Computed values

With r²SCAN, we obtain for LiTaO₃ (R3c) (structure type LiNbO₃, equal biaxial tensile strain parallel to (0001), stress-free along the normal) (remark: the structure may change to another form before the highest stress; past the first instability in r2SCAN) an in-plane normal stress along [2-1-10] at maximum stress (tension positive) of 26.8 GPa, a normal stress σ acting in the plane at 90° to [2-1-10], at the highest point of the stress-strain curve (σ > 0 in tension) of 26.8 GPa, a d_min(Li–O) at peak stress (neighbor pairs of the unstrained lattice) of 2.41 angstrom, a longest Li-O distance at maximum stress among pairs that are neighbours in the undeformed lattice of 3.19 angstrom, a d_min(Ta–O) at peak stress (neighbor pairs of the unstrained lattice) of 1.9 angstrom and a longest Ta-O distance at maximum stress among pairs that are neighbours in the undeformed lattice of 2.33 angstrom.